Simulation summary

A Cu-for-Pd substitution in cubic MgPdNiIn (F-43m) (25% Cu) was studied in PBEsol, where its density of electronic states g(E) within roughly 0.4 eV on either side of the Fermi level equals 0.476 states/eV per atom.

A F-for-O substitution (next to 2 Ti and 1 W) in tetragonal WTiO4 (I-4m2) (25% F) was studied in PBEsol, where its density of electronic states g(E) within roughly 0.4 eV on either side of the Fermi level equals 0.302 states/eV per atom.

Sr substituting for Zr in ZrTe (P-6m2) (1 in 18) was studied in r2SCAN, where its density of electronic states g(E) within roughly 0.4 eV on either side of the Fermi level equals 0.398 states/eV per atom.

Within PBEsol, a neutral Pd vacancy defect (site 2 of 5) in tetragonal Pd14InSb (P4/mmm) (32-atom cell) (remark: doubtful: the average over energy may be far from the value at the Fermi level itself, and can even change the other way) is found to have a density of electronic states g(E) within roughly 0.4 eV on either side of the Fermi level of 1.058 states/eV per atom.

SrAu3Sn2 (P-1) was studied in TASK, where its density of electronic states g(E) within roughly 0.4 eV on either side of the Fermi level equals 0.288 states/eV per atom.

Within MS1, a Re-for-W substitution in tetragonal Ti3WAl2 (P4/mmm) (1 in 4) is found to have a density of electronic states g(E) within roughly 0.4 eV on either side of the Fermi level of 0.643 states/eV per atom.

orthorhombic Mg14NiSn (Amm2) was studied in TPSS, where its density of electronic states g(E) within roughly 0.4 eV on either side of the Fermi level equals 0.403 states/eV per atom.

Within MVS, trigonal Ta2MoCo8Ni (P3m1) is found to have a density of electronic states g(E) within roughly 0.4 eV on either side of the Fermi level of 1.111 states/eV per atom, a DOS spin polarization near E_F of -39.85 % and a maximum atom-resolved spin moment of 1.925 Bohr magnetons.

Within HSE06, a Si-for-Sn substitution in tetragonal Pt6PdSn (P4/mmm) (1 in 4) is found to have a density of electronic states g(E) within roughly 0.4 eV on either side of the Fermi level of 0.679 states/eV per atom.

Within r2SCAN, a neutral Cu vacancy defect (next to 8 Au and 6 Cu) in tetragonal Au5Cu4Al (P4/mmm) (40-atom cell) is found to have a density of electronic states g(E) within roughly 0.4 eV on either side of the Fermi level of 0.277 states/eV per atom.

Co3Pd3HfGe4 (Pm) was studied in HISS, where its density of electronic states g(E) within roughly 0.4 eV on either side of the Fermi level equals 0.329 states/eV per atom and its mixing energy relative to Co6HfGe4 and Pd6HfGe4 in the P-6m2 structure equals 93.35 meV/atom.

Within HISS, hexagonal Y6NiSb2 (P-62m) is found to have a density of electronic states g(E) within roughly 0.4 eV on either side of the Fermi level of 0.490 states/eV per atom, a DOS spin polarization near E_F of 10.56 % and a maximum atom-resolved spin moment of 0.466 Bohr magnetons.

monoclinic Ti4RuIr7Al4 (C2/m) (close pair) was studied in PBEsol, where its density of electronic states g(E) within roughly 0.4 eV on either side of the Fermi level equals 0.303 states/eV per atom and its E(pair) − E(isolated defects) equals 0.022 eV.

A Si-for-Ge substitution in tetragonal LaTaGe (P4/nmm) (1 in 8) was studied in HSE06, where its density of electronic states g(E) within roughly 0.4 eV on either side of the Fermi level equals 0.571 states/eV per atom.

Within r2SCAN+SOC, a Rh-for-Cu substitution in auricupride (AuCu3) (16.7% Rh) is found to have a density of electronic states g(E) within roughly 0.4 eV on either side of the Fermi level of 0.433 states/eV per atom.

trigonal WHf2S6 (P-31m) was studied in PBEsol+SOC, where its density of electronic states g(E) within roughly 0.4 eV on either side of the Fermi level equals 0.529 states/eV per atom.

Within PBEsol, monoclinic TiPdAu6 (C2/m) is found to have a density of electronic states g(E) within roughly 0.4 eV on either side of the Fermi level of 0.586 states/eV per atom.

A neutral Rh self-interstitial in monoclinic CaMg8Rh4 (C2/m) (26-atom cell) was studied in r2SCAN, where its density of electronic states g(E) within roughly 0.4 eV on either side of the Fermi level equals 0.490 states/eV per atom.

Within HSE06, Y substituting for Ca in Ca2PtAu (Fm-3m) (1 in 16) is found to have a density of electronic states g(E) within roughly 0.4 eV on either side of the Fermi level of 0.411 states/eV per atom.

Within PBEsol, a Pb-for-Pd substitution (site 1 of 2) in tetragonal Fe5PtPd2Ni2 (P4mm) (25% Pb) is found to have a density of electronic states g(E) within roughly 0.4 eV on either side of the Fermi level of 0.825 states/eV per atom, a DOS spin polarization near E_F of -51.91 %, a total spin magnetic moment of the cell of 31.21 Bohr magnetons and a maximum atom-resolved spin moment of 2.877 Bohr magnetons.

Within LDA, Au substituting for Pt (next to 8 Al, 1 Cu, 1 Ni and 4 Pt) in Pt2Ni3CuAl6 (Amm2) (1 in 4) is found to have a density of electronic states g(E) within roughly 0.4 eV on either side of the Fermi level of 0.303 states/eV per atom.

A neutral N vacancy (next to 4 Sc and 2 Ti) in Sc3TiN4 (Cmmm) (32-atom cell) was studied in HSE06, where its density of electronic states g(E) within roughly 0.4 eV on either side of the Fermi level equals 0.186 states/eV per atom.

Within N12, Zr5FePt2 (Pbam) is found to have a density of electronic states g(E) within roughly 0.4 eV on either side of the Fermi level of 0.977 states/eV per atom.

Pb2CdSnTe4 (P4mm) was studied in mBEEF, where its density of electronic states g(E) within roughly 0.4 eV on either side of the Fermi level equals 0.125 states/eV per atom.

A K-for-La substitution (14-fold site) in tetragonal La4YCu5 (P4/mmm) (25% K) was studied in vdW-DF-C09, where its density of electronic states g(E) within roughly 0.4 eV on either side of the Fermi level equals 0.925 states/eV per atom.

A S-for-Te substitution (5-fold site) in a sheet of InSbTe2 (1 in 16) was studied in HSE06, where its density of electronic states g(E) within roughly 0.4 eV on either side of the Fermi level equals 0.248 states/eV per atom.

Within HISS, cubic Y4AsSe3 (Pm-3m) is found to have a density of electronic states g(E) within roughly 0.4 eV on either side of the Fermi level of 0.392 states/eV per atom.

orthorhombic TaMo2ReSe8 (Pmm2) was studied in r2SCAN (remark: doubtful: the cells may be in different spin or electronic states, so their differences needn't come from the stated change), where its density of electronic states g(E) within roughly 0.4 eV on either side of the Fermi level equals 0.401 states/eV per atom.

A Sn-for-In substitution (site 2 of 3) in monoclinic LaCu6In6 (C2/m) (1 in 12) was studied in r2SCAN+rVV10, where its density of electronic states g(E) within roughly 0.4 eV on either side of the Fermi level equals 0.265 states/eV per atom.

Within TM, trigonal BaLaZn2Si2 (P-3m1) is found to have a density of electronic states g(E) within roughly 0.4 eV on either side of the Fermi level of 0.533 states/eV per atom.

Within r2SCAN+SOC, In substituting for Sn in YZnSn (P63/mmc) (1 in 12) is found to have a density of electronic states g(E) within roughly 0.4 eV on either side of the Fermi level of 0.158 states/eV per atom.

Within HSE06, monoclinic La8Pt2Se2TeS3 (C2/m) is found to have a density of electronic states g(E) within roughly 0.4 eV on either side of the Fermi level of 0.527 states/eV per atom.